Simulation summary

- pyridine adsorbed on bare W(110), coverage 0.88 per nm², intact: rev-vdW-DF2 closest bonding distance of adsorbate N to surface W 2.09 Å